Simulation summary

At the r2SCAN level, AuNi2InSn4 (P-3m1) shows a volume per atom of 21 Å³/atom. At the PET-OMat-S (machine-learned potential) level, Nb1 Sc1 Zr6 (P6̄m2) shows a volume per atom of 23 Å³/atom. According to AM05, Ge4 Sc1 Ti1 Zr4 (P4/m) has a volume per atom of 19 Å³/atom. According to CHGNet 0.3.0 (machine-learned potential), Co3 Ni1 (I4/mmm) (at p = 2 GPa) has a volume per atom of 11 Å³/atom. At the MS-B86bl level, Al3 Ni1 Y3 Zn2 (P6̄2m) shows a volume per atom of 20 Å³/atom. According to GFN1-xTB (tight binding), B3 Ga1 N4 (Imm2) (remark: doubtful: it relaxed to a cell whose proportions differ from the given one's by over 8%) has a volume per atom of 12 Å³/atom. According to BEEF-vdW, Hf₂Si (dihafnium silicide) (I4/mcm) has a volume per atom of 19 Å³/atom. According to rev-vdW-DF2, Pt1 S3 Se3 Sn2 (P3m1) ((0001) in-plane biaxial strain of +1.6%) has a volume per atom of 23 Å³/atom.